## near-interface Ga_Hf in an a-HfO$_2$/a-InGa$_3$Zn$_2$O$_8$ stack, 1.5 Å into the amorphous HfO2 from interface 2, at a site bonded to 6 O
TASK results
remark: one site in one model; shallow levels aren't counted; includes a wider rearrangement of the stack
stable charge state at the VBM of amorphous InGa$_3$Zn$_2$O$_8$: 1 e
stable defect charge for the Fermi level at the bottom of the conduction band of amorphous InGa$_3$Zn$_2$O$_8$: -1 e